| Crystal | Symmetry | Functional | Remark | Mean AM spin splitting at the HSE06 level [eV] |
|---|---|---|---|---|
| Cu$_2$FeI$_4$ | #121 | a test of r²SCAN+rVV10's magnetic order (no splitting calculated) | - | 0.000 |
| NiVO(PO$_4$) | #15 | a test of r²SCAN's magnetic order (no splitting calculated) | - | 0.000 |
| KCuVF7 | C2/c | a study of an altermagnet's splitting in HSE06 (with r²SCAN+U's k-mesh correction) | - | 0.066 |
| NaOsO$_3$ | #167 | a study of an altermagnet's splitting in HSE06 (with r²SCAN's k-mesh correction) | - | 0.054 |
| CaMnO(AsO$_4$) | #15 | a test of r²SCAN+U's magnetic order (no splitting calculated) | - | 0.000 |
| quadruple perovskite CaCu$_3$Ti$_4$O$_{12}$ | - | a test of r²SCAN's magnetic order (no splitting calculated) | - | 0.000 |
| KIrBr2F4 | C2/c | a test of r²SCAN's magnetic order (no splitting calculated) | - | 0.000 |
| LaCoO$_3$ | #167 | a test of r²SCAN+U's magnetic order (no splitting calculated) | - | 0.000 |
| distorted infinite-layer CaFeO$_2$ | - | a test of r²SCAN+U's magnetic order (no splitting calculated) | - | 0.000 |
| CoRuO$_4$ | #109 | a test of r²SCAN's magnetic order (no splitting calculated) | - | 0.000 |
| Co2FeSb3O12 | I41md | a study of an altermagnet's splitting in HSE06 (with r²SCAN+U's k-mesh correction) | from a coarse k-mesh | 0.117 |
| MnBO$_3$ | #15 | a test of r²SCAN+U's magnetic order (no splitting calculated) | - | 0.000 |